DFT results

## SnSSe/SnSe₂ heterobilayer (SnSSe on top, ordered Se-Sn-S from the bottom) under interlayer sliding from AbC AcB to AbC BaC stacking, site letters run upward, cations lowercase and anions uppercase, layers constrained to equal in-plane lattice constants
DFT (LDA) results
remark: not checked against measurements
peak interlayer shear stress out of AbC AcB stacking: 615 MPa

## parallel-stacked heterobilayer of MgBr₂ on GaSe sliding from the AbbA BcA to the AbbA CaB configuration, site letters run upward, cations lowercase and anions uppercase, layers constrained to equal in-plane lattice constants
DFT (LDA) results
remark: not checked against measurements
peak interlayer shear stress (out of AbbA BcA stacking): 225 MPa

## bilayer of GaSe-type Ga2SSe (Se-Ga-Ga-S from the bottom) on GaSe sliding from AbbA BccB to AbbA CaaC stacking, site letters run upward, cations lowercase and anions uppercase, layers constrained to equal in-plane lattice constants
DFT (LDA) results
remark: not checked against measurements
peak interlayer shear stress (out of AbbA CaaC stacking): 286 MPa

## bilayer of SnSSe (Se-Sn-S from the bottom) on GaSe sliding from AbbA BcA to AbbA CaB stacking, site letters run upward, cations lowercase and anions uppercase, layers constrained to equal in-plane lattice constants
DFT (LDA) results
remark: not checked against measurements
peak interlayer shear stress (out of AbbA BcA stacking): 330 MPa

## AbbA BccB → AbbA CaaC sliding transition in GaSe-type Ga₂SSe bilayers with S faces at the interface (Se-Ga-Ga-S below, S-Ga-Ga-Se above), site letters run upward through the stack, cations lowercase and anions uppercase
r2SCAN+rVV10 results
remark: not checked against measurements; the shear stress is rough
maximum shear stress along the interlayer sliding path: 303 MPa

## a parallel bilayer of MoS2 sliding from AbA BcB to AbA CaC stacking, sites lettered from the bottom, anions in capitals
optB86b-vdW results
remark: not checked against measurements
maximum shear stress along the interlayer sliding path: 495 MPa

## antiparallel bilayer of GaS sliding from AbbA BaaB to AbbA CbbC stacking, site letters run upward through the stack, cations lowercase and anions uppercase
optB86b-vdW results
remark: not checked against measurements
peak interlayer shear stress (out of AbbA CbbC stacking): 298 MPa

## sliding vdW heterobilayer (top layer CdCl₂, bottom layer ZrSe₂, 0° twist, initial stacking AbC AbC, final stacking AbC BcA), site letters run upward, cations lowercase and anions uppercase, layers constrained to equal in-plane lattice constants
DFT (LDA) results
remark: not checked against measurements
interlayer shear strength τ_s out of AbC AbC stacking: 352 MPa